Simulation summary

Fe1 Pt6 V1 [P4/mmm, #123]; DFT (r2SCAN); mean Bader charge (V) 1.43 e; mean Bader charge (Fe) 1.03 e; mean Bader charge (Pt) -0.41 e
Cu1 S4 Y5 [C2/m, #12]; DFT (r2SCAN); plasma frequency 2.50 eV; rms Fermi velocity 3.44 ×10⁵ m/s; resistivity times mean free path 29.0 ×10⁻¹⁶ Ω m²; lowest plasma frequency 2.16 eV; highest plasma frequency 2.81 eV; resistivity times mean free path along best axis 24.1 ×10⁻¹⁶ Ω m²
Ba1 Fe1 Na2 O8 V2 [C2/m, #12]; r2SCAN+U shifted to the HSE06 gap; calculated onset above band gap 0.41 eV; onset of direct absorption at 10 per μm 2.72 eV; direct absorption at 589 nm 0.00 per μm; efficiency of an ideal solar cell 0.5 μm thick by direct absorption 8.7 %
Li4AlIrO6 [C2], 193Ir Mössbauer spectrum; DFT (r2SCAN); isomer shift against Ir metal (Ir) -0.03 mm/s
Ni2AuAl [Pmmn]; DFT (r2SCAN); interband ε2 (0.5 eV) 75; interband ε2 (0.75 eV) 37; interband ε2 (1 eV) 28; interband ε2 (1.25 eV) 24; interband ε2 (1.5 eV) 20; interband ε2 (2 eV) 17
Au6 Cu5 Pt1 [Immm, #71]; DFT (r2SCAN); reflectance (450 nm) 52 %; reflectance (550 nm) 62 %; reflectance (633 nm) 66 %; reflectance (650 nm) 67 %
LiNbO3-type LiUO3; r2SCAN+U; electron mass (in the ab plane) 4.3 m_e; electron mass (along c) 2.5 m_e
Au14 Ga1 Pd1 [Amm2, #38]; DFT (r2SCAN); nearest neighbours (Au–Au) 2.85 Å; nearest neighbours (Au–Ga) 2.85 Å; nearest neighbours (Pd–Au) 2.86 Å